First-principles data

Li4SrN2 in I41/amd, tetragonal, electrons | r2SCAN + spin-orbit coupling | thermoelectric power (TEP) at 600 K with doping of 1e+18 per cubic centimetre: -433 uV/K | thermoelectric power (TEP) at 600 K with doping of 1e+19 per cubic centimetre: -241 uV/K | thermoelectric power (TEP) at 600 K with doping of 1e+20 per cubic centimetre: -91 uV/K
Bi2FeO6 in P42/mnm, tetragonal | r2SCAN+U (remark: has imaginary modes) | lowest phonon frequency ω_min (imaginary shown as negative): -258 1/cm